Computed values

[r²SCAN+rVV10, averaged at 300 K] Cd2O6TeZn [P-1]: average hole effective mass = 2.73 m₀
[r²SCAN+rVV10, averaged at 300 K] Br2SW2 [Cmcm]: average hole effective mass = 0.58 m₀
[r²SCAN, averaged at 300 K] BaO7Te2Zn [Ama2]: average hole effective mass = 1.59 m₀
[r²SCAN, averaged at 300 K] SrPoO3 [Pnma]: average hole effective mass = 0.15 m₀
[r²SCAN+rVV10, averaged at 300 K] Ga2GeSe2 [P3m1]: average hole effective mass = 0.42 m₀
[r²SCAN, averaged at 300 K] MnSe3Th [Cmcm]: average hole effective mass = 0.50 m₀
[r²SCAN, averaged at 300 K] thallium bismuth disulfide (TlBiS2) [R-3m]: average hole effective mass = 0.29 m₀
[r²SCAN+D4, averaged at 300 K] Al3CN3Si [Pmn2_1]: average hole effective mass = 0.79 m₀
[r²SCAN, averaged at 300 K] Li3FeN2 [Ibam]: average hole effective mass = 3.94 m₀
[r²SCAN+D4, averaged at 300 K] NbS6Zr [Pm]: average hole effective mass = 6.89 m₀
[r²SCAN, averaged at 300 K] Mg5Sb2Te2 [R-3m]: average hole effective mass = 0.73 m₀
[a calculation of effective masses (r²SCAN on HSE06+D3's structure, without spin-orbit coupling)] Hf5S13Se2 [P2_1/m]: average hole effective mass = 0.89 m₀, DOS effective mass of electrons mde = 2.48 m₀, minimum directional electron effective mass = 0.07 m₀, CB to CB+1 separation ΔE at the CBM k-point = 0.00 eV, hole DOS mass = 1.81 m₀, smallest principal effective mass of holes = 0.42 m₀
[r²SCAN, averaged at 300 K] thallium(I) tellurite (Tl2TeO3) [C2]: average hole effective mass = 3.02 m₀
[r²SCAN, averaged at 300 K] Cd2MgO6Te [P2_1/c]: average hole effective mass = 2.83 m₀
[r²SCAN+D4, averaged at 300 K] Sb3AsO2S4 [P-1]: average hole effective mass = 1.30 m₀
[r²SCAN, averaged at 300 K] N4Si2W [P6_3/mmc]: average hole effective mass = 1.02 m₀
[r²SCAN+D4, averaged at 300 K] Br3IrTe6 [R-3c]: average hole effective mass = 1.08 m₀
[r²SCAN, averaged at 300 K] β-BaCu2S2: average hole effective mass = 1.54 m₀
[r²SCAN, averaged at 300 K] O13Si7 [P2_1]: average hole effective mass = 0.92 m₀
[r²SCAN, averaged at 300 K] chalcopyrite silver aluminum diselenide [I-42d]: average hole effective mass = 1.25 m₀
[r²SCAN+rVV10, averaged at 300 K] Ba2BiBr [R-3m]: average hole effective mass = 1.69 m₀
[r²SCAN, averaged at 300 K] SrP [P-62m]: average hole effective mass = 0.682 m₀
[r²SCAN+rVV10, averaged at 300 K] Ga7I2Sb5Se2 [Imm2]: average hole effective mass = 0.18 m₀
[r²SCAN+rVV10, averaged at 300 K] Ge2HBr·2H2O [Cm]: average hole effective mass = 0.56 m₀